Calculated properties

Crystal & Space group & System & Theory & Remark & Result \\
\hline
Sn_i in amorphous TiO2 & - & q = +4, midgap Fermi level, mean over the most stable site in each supercell & r2SCAN+rVV10 on r2SCAN geometries & not checked against measurements; a learned potential made the glass & E_sol (ref. bulk Sn) -3.64 eV; formation energy with μ_Sn set to the energy of an isolated Sn atom -7.03 eV \\
In-Ga-O in the amorphous phase (In:Ga at. ratio 1:5) & - & O atom (bonded to 3 Ga at 1.85 to 1.93 Å), melt-quench model no. 4, without defects & r2SCAN with semicore states & such values missed their lab check; a learned potential made the glass & C_Q(¹⁷O) 6.90 MHz \\
CH3CHCHC* on Pt(111) & - & - & rev-vdW-DF2 & - & q_ads (Bader) -0.10 e; ΔΦ (after minus before adsorption) at one adsorbate per 1.29 nm² -0.64 eV; ω_max of the adsorbate (harmonic) 3023 cm⁻¹ \\
unpassivated (0001) face of hexagonal La2O3 & - & ordered monolayer of the phosphonic acid C8H19O3P (R-PO(OH)2 → RPO3H* + H*, R = octyl, H* on a surface anion), 4.99 molecules per square nanometre, with 2 in the computational cell & rev-vdW-DF2 & this kind of calculation missed its lab check; such changes were mostly too negative; protons moved, so the layer isn't quite the equation's product; includes a rearrangement of the surface & ΔΦ (vacuum level shift, no band bending) -0.13 eV \\
gallium arsenide & F-43m & P_Ga substitutional defect at a 30° Shockley partial with Ga core, Burgers vector 1/6⟨112⟩, line along ⟨110⟩, glide plane (111), core structure: glide set, with its core atoms paired along the line, one defect per 16.0 Å of line & dielectric-dependent r2SCAN hybrid on r2SCAN geometries & the same calculation in r2SCAN missed its lab check in Si; includes the potential of a charged line, which depends on the cell & defect–dislocation binding energy for q = +2, positive for attraction 1.69 eV \\
amorphous In2O3 & - & O atom (bonded to 4 In; 3.31 Å from the defect) at an O vacancy (charge 0; the missing O was bonded to 4 In; nearest metals In at 1.7 Å, In at 2.0 Å, In at 2.3 Å, In at 2.7 Å and In at 3.4 Å) & DFT-r2SCAN & not checked against measurements; a learned potential made the glass; with the core hole its sign may differ & initial-state O 1s core-level binding energy shift relative to the O average in the defect-free film 0.33 eV; initial-state chemical shift of the O 1s XPS binding energy from the same atom's defect-free value -0.02 eV \\
hydroxyl-covered (0001) face of alpha-Al2O3 with 15.3 bridged OH groups/nm² & - & band of the bend of OH bonded to two Al and Hf (the lower in wavenumber of 2 such; 2 modes per cell) at the reacting site before the step O-H* + O-Hf(OH)3* → (O)2Hf(OH)2* + H2O (earlier: HfCl4 binds at O-H and loses Cl as HCl, then H2O replaces the grafted group's Cl with OH, releasing HCl (three times)), simulation cell of 1.4 nm² & DFT-PBEsol & not checked against measurements; less sure, as it couples to atoms that were held; rough, from few k-points & IR intensity per cell summed over both in-plane directions 830 km/mol \\
unpassivated (10-10) face of wurtzite ZnO & - & ordered monolayer of the thiol C11H22S (R-SH → RS* + H*, R = undec-10-enyl, H* on a surface anion), 3.98 molecules per square nanometre, with 2 in the computational cell & rev-vdW-DF2 & this kind of calculation missed its lab check; such changes were mostly too negative & ΔΦ (vacuum level shift, no band bending) -0.56 eV \\
amorphous mixed oxide of indium, gallium and zinc in the atomic proportions 2:3:1 & - & Ga atom (bonded to 4 O; 2.42 Å from the defect) at an O vacancy holding two H (charge 0; as two H on metals; the missing O was bonded to 1 In and 2 Ga; nearest metals Ga at 1.8 Å, In at 2.2 Å, Ga at 2.4 Å, Ga at 3.4 Å and Ga at 3.8 Å) & DFT-r2SCAN & not checked against measurements; a learned potential made the glass; with the core hole its sign may differ & initial-state Ga 1s core-level binding energy shift relative to the Ga average in the defect-free film 0.80 eV; initial-state chemical shift of the Ga 1s XPS binding energy from the same atom's defect-free value 0.36 eV \\
amorphous mixed oxide of indium, gallium and zinc in the atomic proportions 1:4:1 & - & O atom (of a hydroxyl; neighbours Ga at 1.91 Å (which has 5 O), In at 2.22 Å (5 O), Ga at 2.30 Å (5 O); H at 1.022 Å; 1.02 Å from the defect) at interstitial H (charge +1; as a hydroxyl; nearest metals Ga at 2.3 Å, In at 2.5 Å, In at 2.5 Å, Ga at 2.6 Å and Ga at 2.8 Å), convolved with a 1 eV broadening function, energies calibrated on the observed peak of ZnO & LAK with a full core hole on r2SCAN geometries & such values missed their lab check; a learned potential made the glass & rising-edge energy at 0.25 Mb in the O K-edge absorption spectrum 533.76 eV; O K-edge XAS centroid (528–548 eV) 539.53 eV; O K-edge NEXAFS peak position (1st of 2) 535.4 eV; position of the 2nd of 2 oxygen K-edge absorption peaks 539.8 eV \\
(101)-oriented α-cristobalite SiO2 with 4.9 single surface silanol groups per square nanometer & - & etch step (*O)3Si(CH3) + OH(g) → (*O)3Si(CH2•) + H2O(g) (OH• taking H), in-plane cell area of 1.63 nm² & r2SCAN+rVV10 & charges from the smooth valence density & AIM atomic charge of the reacting C at the TS geometry -0.75 e; AIM atomic charge of the reacting H at the TS geometry 0.17 e; AIM atomic charge of the reacting O at the TS geometry -0.80 e \\
a-HfAl2O5 & - & one H2 molecule, at one cell's bottleneck, in a ring of 4 Al, 2 Hf and 6 O atoms, centred 1.5 Å from the nearest atom of the undisturbed glass, closest contact H to O 2.08 Å & transition-state theory on r2SCAN+rVV10 & not checked against measurements; a learned potential made the glass; for the intact gas, which may also react with the glass; uncertain by an order of magnitude or more; a real film may be far more permeable & common logarithm of that cell's permeation coefficient in mol/(m s Pa) for a dilute gas at 25 °C -39.0; common logarithm of that cell's permeation coefficient in mol/(m s Pa) for a dilute gas at 200 °C -29.5; common logarithm of that cell's permeation coefficient in mol/(m s Pa) for a dilute gas at 400 °C -24.7 \\